F at a Σ = 11 (113)[1-10] symmetric tilt GB in body-centred cubic Mo, one solute atom per 0.99 nm² / GGA-PBEsol (remark: only its sign in r2SCAN was checked against measurements) / ΔW_sep per solute atom (Rice-Wang), solute at the most stable site of either fracture surface, negative for embrittlement: -3.31 eV
P at the Σ9 (221)[1-10] symmetric tilt grain boundary in fcc Cu, one solute atom per 0.77 nm² / r²SCAN (remark: only its sign was checked against measurements) / ΔW_sep per solute atom (Rice-Wang), solute at the most stable site of either fracture surface, negative for embrittlement: -0.75 eV / change in work of separation per unit area (solute at its most stable site on either fracture surface): -0.16 J/m²
O segregated at the Σ3 (112)[1-10] symmetric tilt grain boundary in fcc Ir, one solute atom per 0.72 nm² / RPBE (remark: only its sign in r2SCAN was checked against measurements) / free-surface minus interface segregation energy per solute atom (Rice-Wang, negative = embrittling), with the solute at its as-cleaved surface site: -2.97 eV
Co at the (21-31) TB in hcp Ru, one solute atom per 0.93 nm² / GGA-PBEsol (remark: only its sign in r2SCAN was checked against measurements) / ΔW_sep per solute atom (Rice-Wang), solute at the most stable site of either fracture surface, negative for embrittlement: -0.02 eV
Ti substituting for Al at the Σ5 (310)[001] symmetric tilt grain boundary in NiAl with the CsCl structure, one solute atom per 0.78 nm² / RPBE (remark: not checked against measurements) / ΔW_sep per solute atom (Rice-Wang), solute at the most stable site of either fracture surface, negative for embrittlement: 0.08 eV
Sn on the Ti site at the (011) twin boundary in C54 TiSi2, one solute atom per 1.13 nm², with a the shortest axis and c the longest / r²SCAN (remark: not checked against measurements; the fracture surfaces are metastable) / ΔW_sep per solute atom (Rice-Wang), solute at the most stable site of either fracture surface, negative for embrittlement: -3.15 eV / change in work of separation per unit area (solute at its most stable site on either fracture surface): -0.45 J/m² / segregation energy at the free surface for the solute in its preferred site on either fracture surface, zero at a substitutional site in bulk TiSi2 (negative = segregates): -4.10 eV